rock-salt CdTe in Fm-3m
functional: rev-vdW-DF2
bulk elastic modulus: 48 GPa
measured: bulk modulus = 68.7 GPa (6-coordinate, high-pressure phase)

Mo3WS6Se2 in Pm
functional: GFN1-xTB (tight binding)
remark: doubtful: it relaxed to a cell whose proportions differ from the given one's by over 8%
bulk elastic modulus: 54 GPa

Cr2FeRuN in P4/mmm
functional: SevenNet-l3i5 (machine-learned potential)
bulk elastic modulus: 157 GPa

Cu6Au in R-3m
functional: PET-OMat-S (machine-learned potential)
bulk elastic modulus: 140 GPa

AlRh in Pm-3m, on the lattice of CoAl
functional: PBEsol
bulk elastic modulus: 407 GPa

Al3In5P4As4 in Cm
functional: SevenNet-l3i5+D3(BJ) (machine-learned potential)
bulk elastic modulus: 62 GPa

Li3As in P63/mmc
functional: PBE
bulk elastic modulus: 35 GPa

MoCo3GeSi3 in R3
functional: PET-OMat-S (machine-learned potential)
bulk elastic modulus: 171 GPa

ZnSiN2 in P3m1
functional: PET-OMat-S (machine-learned potential)
bulk elastic modulus: 162 GPa

Te-I
functional: PBE
bulk elastic modulus: 21 GPa
measured: bulk modulus = 24 GPa

NiO in R-3m
functional: PBE+U
bulk elastic modulus: 199 GPa
measured: bulk modulus = 173.3 GPa (trigonal, single crystal, 296 K, adiabatic, Hill average, ultrasonic pulse)

Pb5InY2 in I4/mmm
functional: MACE-MPA-0 (machine-learned potential)
bulk elastic modulus: 49 GPa

Sc2ZnO4 in Fd-3m
functional: MACE-MPA-0 (machine-learned potential)
bulk elastic modulus: 158 GPa

Ge3Sn3N8 in Cc
functional: SevenNet-0 (machine-learned potential)
bulk elastic modulus: 121 GPa

alpha-Sn in Fd-3m
functional: rev-vdW-DF2
bulk elastic modulus: 33 GPa
measured: bulk modulus = 42.5 GPa (semiconducting form)

ReTiCa2O6 in Fm-3m
functional: MACE-MPA-0 (machine-learned potential)
bulk elastic modulus: 189 GPa